Q: What does r2SCAN+rVV10 give for the reaction Ru(PhEt)* + H2 → Ru(PhEt)(H2) (which leaves the surface, with the co-reactant's H-H bond parted) on amorphous Si3N4 with 4.3 NH2 and 4.3 NH per nm², carrying the product of Ru(PhEt)(Et-chd) → Ru(PhEt)* + Et-chd (1.16 nm² cell) (remark: not checked against measurements; a higher saddle may lie on the way; a lower path may exist; a spin crossing wasn't calculated; its edge-sharing tetrahedra may be unusually reactive; its electronic state is in doubt; one patch of a glass that a learned potential made; the precursor's own reaction is doubtful; the reference surface relaxed to a lower form; the slab has a lower form; the surface rearranged as it relaxed)?
A: The E_TS − E(separated reactants) is 0.37 eV.

Q: What does HSE06-D3(BJ)//r2SCAN+rVV10 give for the reaction O-H* + MoCl5 → O-MoCl4* + HCl at a full inhibitor layer of (dimethylamino)dimethyl(3,3,3-trifluoropropyl)silane (bound by SiMe2(C2H4CF3)(NMe2) + H* → SiC5H10F3* + C2H7N; 2.1 per nm²), less one molecule per cell, on OH-terminated amorphous SiO₂ (4.1 OH nm⁻²) (1.45 nm² cell) (remark: not checked against measurements; one patch of a glass that a learned potential made; the slab has a lower form)?
A: The E_TS − E(separated reactants) is -0.09 eV, the activation barrier from the adsorbed state is 0.87 eV, the ΔE‡ shift of the TS level by the inhibitor (inhibited − uninhibited, best site on each) is 0.41 eV, the adsorbed-product state energy with respect to the isolated reactants is -0.55 eV and the reaction energy from the separated reactants to the separated products is -0.58 eV.

Q: What does optB88-vdW//r2SCAN+rVV10 give for the reaction [C5H14NSi]* + Hf(MeCp)2Me2 → Me* + [C5H14NSi]Hf(MeCp)2Me* (Hf(MeCp)2Me2 = dimethylbis(methylcyclopentadienyl)hafnium) at a full inhibitor layer of (dimethylamino)trimethylsilane (bound by SiMe3(NMe2) → SiC5H14N* + ½ H2; 1.9 per nm²) on clean Ru(0001) (1.57 nm² cell) (remark: not checked against measurements; from a constrained structure, not a true saddle; the top may be a constrained point on the way into the layer)?
A: The E_TS − E(separated reactants) is 0.22 eV.

Q: What does ωB97M-V//r2SCAN+rVV10 give for the reaction O-H* + HfCl4 → O-HfCl3* + HCl at a full inhibitor layer of butyl(dimethylamino)dimethylsilane (bound by SiMe2(nBu)(NMe2) + H* → SiC6H15* + C2H7N; 2.5 per nm²) on OH-terminated amorphous HfO₂ (6.7 OH nm⁻²) (1.19 nm² cell) (remark: not checked against measurements; one patch of a glass that a learned potential made; the top may be a constrained point on the way into the layer)?
A: The E_TS − E(separated reactants) is 0.79 eV and the ΔE‡ shift of the TS level by the inhibitor (inhibited − uninhibited, best site on each) is 2.39 eV.

Q: What does optB88-vdW//r2SCAN+rVV10 give for the reaction [C4H9S]* + Ru(EtCp)2 → EtCp* + [C4H9S]Ru(EtCp) (Ru(EtCp)2 = bis(ethylcyclopentadienyl)ruthenium) at a full inhibitor layer of butanethiol (bound by BuSH + NH2* → C4H9S* + NH3; 3.4 per nm²) on NH₂- and H-passivated Si(100)-(2×1) with one of each on every dimer and the NH₂ groups lined up on a single side of the row (1.18 nm² cell) (remark: not checked against measurements; from a constrained structure, not a true saddle)?
A: The E_TS − E(separated reactants) is 3.91 eV and the activation barrier from the adsorbed state is 4.81 eV.

Task: estimate the rev-vdW-DF2//r2SCAN+rVV10 result for the reaction O-[C6H11]* + HfCl4 → O-HfCl3* + [C6H11]Cl at a full inhibitor layer of 3-hexyne (bound by hexyne + H* → C6H11*; 3.1 per nm²) on TiN(111) ending in a complete oxygen layer at the would-be nitrogen sites, with every third O atom bonded to H (1.62 nm² cell) (remark: not checked against measurements; from a constrained structure, not a true saddle).
Answer: E_TS − E(separated reactants) 4.16 eV and activation barrier from the adsorbed state 4.53 eV

Task: estimate the HSE06-D3(BJ)//r2SCAN+rVV10 result for the reaction O-H* + HfCl4 → O-HfCl3* + HCl at a full inhibitor layer of (dimethylamino)trimethylsilane (bound by SiMe3(NMe2) + H* → SiC3H9* + C2H7N; 2.8 per nm²) on (0001) facet of wurtzite-type ZnO bearing 5.6 bridging hydroxyl (OH) groups per square nanometer (1.44 nm² cell) (remark: not checked against measurements; a surface atom is drawn up, over an unknown barrier; from a constrained structure, not a true saddle; other bonds change too; the polar slab has an unscreened field; the top may be a constrained point on the way into the layer).
Answer: E_TS − E(separated reactants) 0.09 eV and ΔE‡ shift of the TS level by the inhibitor (inhibited − uninhibited, best site on each) 3.22 eV

Q: What does optB88-vdW//r2SCAN+rVV10 give for the reaction [C4H9S]* + MoO2Cl2 → Cl* + [C4H9S]MoO2Cl at a full inhibitor layer of butanethiol (bound by BuSH → C4H9S* + ½ H2; 6.1 per nm²), less one molecule per cell, on clean W(110) (1.48 nm² cell) (remark: not checked against measurements; the reference layer relaxed to a lower form; the top may be a constrained point on the way into the layer)?
A: The E_TS − E(separated reactants) is -0.42 eV.

Task: estimate the optB88-vdW//r2SCAN+rVV10 result for the reaction [C6H6N]* + HfCl4 → Cl* + [C6H6N]HfCl3 at a full inhibitor layer of aniline (bound by aniline + OH* → C6H6N* + H2O; 3.3 per nm²) on La₂O₃(0001) (hexagonal, hydroxylated, 10.0 OH/nm²) (1.20 nm² cell) (remark: not checked against measurements; from a constrained structure, not a true saddle; the constraint may raise the top; the products lie above the transition state; the slab has a lower form; the surface has many forms, and lower ones may exist).
Answer: E_TS − E(separated reactants) -0.38 eV

Task: estimate the HSE06-D3(BJ)//r2SCAN+rVV10 result for the reaction O-H* + Hf(NO3)4 → O-Hf(NO3)3* + HNO3 on wurtzite-type CoO(0001) surface with a bridging OH coverage of 5.7 nm⁻² (model of the native oxide of Co) (1.40 nm² cell) (remark: r2SCAN+rVV10 missed its lab check on barriers; a lower path may exist).
Answer: E_TS − E(separated reactants) -1.33 eV

Q: What does r2SCAN+rVV10 give for the reaction Hf(NMe2)4 → Hf(NMe2)3* + NMe2* (Hf(NMe2)4 = tetrakis(dimethylamido)hafnium) at a full inhibitor layer of octylphosphonic acid (bound by OctPO3H2 → PC8H18O3* + ½ H2; 5.4 per nm²), less one molecule per cell, on clean Cu(111) (1.48 nm² cell) (remark: not checked against measurements; a surface atom is drawn up, over an unknown barrier; from a constrained structure, not a true saddle; its electronic state is in doubt; the inhibitors move aside, over an unknown barrier; the reference layer relaxed to a lower form)?
A: The E_TS − E(separated reactants) is 4.61 eV and the activation barrier from the adsorbed state is 5.14 eV.

Q: What does r2SCAN+rVV10 give for the reaction [C4H7O]* + Ru(tmm)(CO)3 → [C4H7O]Ru(tmm)(CO)2* + CO (Ru(tmm)(CO)3 = tricarbonyl(trimethylenemethane)ruthenium) at a full inhibitor layer of butanal (bound by butanal → C4H7O* + ½ H2; 6.1 per nm²) on bare Co(0001) (1.47 nm² cell) (remark: not checked against measurements; from a constrained structure, not a true saddle)?
A: The E_TS − E(separated reactants) is 6.31 eV and the activation barrier from the adsorbed state is 6.68 eV.

Q: What does optB88-vdW//r2SCAN+rVV10 give for the reaction O-H* + MoOCl4 → O-MoCl4(OH)* on hydroxylated rutile SnO2(110), with 4.7 terminal OH and 4.7 bridging OH per nm² (1.29 nm² cell) (remark: r2SCAN+rVV10 missed its lab check on barriers; other bonds change too; sensitive to the slab's thickness; the saddle may be that of another motion)?
A: The E_TS − E(separated reactants) is -0.36 eV.

Task: estimate the r2SCAN+rVV10 result for the reaction C8H20NSi* + H2 → SiMe2(nBu)(NMe2) + H* at a full inhibitor layer of butyl(dimethylamino)dimethylsilane (bound by SiMe2(nBu)(NMe2) → SiC8H20N* + ½ H2; 2.0 per nm²) on clean Mo(110) (1.54 nm² cell) (remark: this method missed its lab check on layers' densities and losses; a barrierless path may exist; a higher saddle may lie on the way).
Answer: E_TS − E(separated reactants) -0.07 eV and largest barrier from any local minimum along the path 1.42 eV

Task: estimate the r2SCAN+rVV10 result for the reaction O-H* + InCp → O-In* + CpH (InCp = (cyclopentadienyl)indium) at a full inhibitor layer of (dimethylamino)trimethylsilane (bound by SiMe3(NMe2) + H* → SiC3H9* + C2H7N; 2.7 per nm²) on OH-terminated amorphous Al₂O₃ (7.2 OH nm⁻²) (1.11 nm² cell) (remark: not checked against measurements; one patch of a glass that a learned potential made; the slab has a lower form).
Answer: E_TS − E(separated reactants) 0.34 eV, activation barrier from the adsorbed state 0.93 eV, ΔE‡ shift of the TS level by the inhibitor (inhibited − uninhibited, best site on each) 0.48 eV, adsorbed-product state energy with respect to the isolated reactants -0.68 eV and reaction energy from the separated reactants to the separated products -0.23 eV

Q: What does optB88-vdW//r2SCAN+rVV10 give for the reaction Ge-H* + MoOCl4 → Ge-MoOCl3* + HCl on H-passivated Ge(100)-2×1 with each dimer atom bonded to one H (1.28 nm² cell) (remark: r2SCAN+rVV10 missed its lab check on barriers; the path was followed in a higher electronic state)?
A: The E_TS − E(separated reactants) is -0.09 eV.